DFT results

r²SCAN predicts that ScYSrTe$_4$ (P2/m) (+2.4% (001) biaxial strain) has a lowest optical-branch frequency at the BZ center (negative for an imaginary mode) of 48.91 cm^-1. r²SCAN predicts that Zn$_3$BeTe$_4$ (R3m) (+2.25% [1$\bar{1}$00]/[0001] shear strain) has a lowest optical-branch frequency at the BZ center (negative for an imaginary mode) of 36.80 cm^-1, an average high-frequency dielectric constant of 7.577 and a polarization-averaged long-wavelength refractive index of 2.753. GGA-PBEsol gives ordered ScAl$_{0.5}$Ga$_{0.5}$ (Fm$\bar{3}$m) a lowest optical-branch frequency at the BZ center (negative for an imaginary mode) of 184.8 cm^-1. GGA-PBEsol predicts that Au$_2$Cs$_3$Cl (Immm) has a lowest optical-branch frequency at the BZ center (negative for an imaginary mode) of 23.95 cm^-1, an average high-frequency dielectric constant of 3.526 and a polarization-averaged long-wavelength refractive index of 1.878. r²SCAN gives Hg$_7$S$_2$Se$_3$Te$_2$ (R3m) a lowest optical-branch frequency at the BZ center (negative for an imaginary mode) of 12.04 cm^-1. PET-OMat-S+D3(BJ) (machine-learned potential) gives Zn$_2$SiO$_4$-III (Pnma) (+1.5% [001]/[010] shear strain) a lowest optical-branch frequency at the BZ center (negative for an imaginary mode) of 66.98 cm^-1. r²SCAN predicts that Al$_2$MgSe$_4$ (I$\bar{4}$2m) (+1.5% (001) biaxial strain) has a lowest optical-branch frequency at the BZ center (negative for an imaginary mode) of 95.61 cm^-1, an average high-frequency dielectric constant of 4.942, a polarization-averaged long-wavelength refractive index of 2.223 and a birefringence Δn (n$_e$ − n$_o$) of -0.082. HISS+SOC predicts that TiAgCuFr$_2$Se$_4$ (C222) has a lowest optical-branch frequency at the BZ center (negative for an imaginary mode) of 17.18 cm^-1. r²SCAN gives Sn$_2$CuAuPd (P3m1) a lowest optical-branch frequency at the BZ center (negative for an imaginary mode) of 32.23 cm^-1. GGA-PBEsol gives ordered AgAlTe$_{0.5}$Se$_{1.5}$ (C2) a lowest optical-branch frequency at the BZ center (negative for an imaginary mode) of 25.50 cm^-1. r²SCAN predicts that NbRb$_2$F$_4$ (I4/mmm) has a lowest optical-branch frequency at the BZ center (negative for an imaginary mode) of 22.36 cm^-1. HSE predicts that PdCoGe$_4$ (R$\bar{3}$m) has a lowest optical-branch frequency at the BZ center (negative for an imaginary mode) of 60.76 cm^-1. HSE12 gives GaV$_4$GeC$_2$ (P$\bar{6}$m2) a lowest optical-branch frequency at the BZ center (negative for an imaginary mode) of 113.4 cm^-1. BEEF-vdW gives CuAu-ordered InCuS$_2$ (+1% (100) biaxial strain) a lowest optical-branch frequency at the BZ center (negative for an imaginary mode) of 63.19 cm^-1. DFT-LDA predicts that AsSeCl (P63mc) has a lowest optical-branch frequency at the BZ center (negative for an imaginary mode) of 28.85 cm^-1. r2SCAN+D3(BJ)-ATM gives LuLaCs$_2$S$_4$ (P$\bar{3}$m1) a lowest optical-branch frequency at the BZ center (negative for an imaginary mode) of 36.65 cm^-1, an average high-frequency dielectric constant of 4.608, a polarization-averaged long-wavelength refractive index of 2.147 and a birefringence Δn (n$_e$ − n$_o$) of -0.137.